DFT results

| Formula | Space group | Functional | Remark | Spin-summed Fermi surface area [Å⁻²] | Mean Fermi velocity vF [×10⁵ m/s] | N(EF) [states/(eV atom)] |
|---|---|---|---|---|---|---|
| orthorhombic Ta3B4 | Immm | TASK | not checked against measurements | 28.5 | 8.59 | 0.225 |
| orthorhombic Pd2In | Pnma | TASK | not checked against measurements | 24.0 | 8.01 | 0.368 |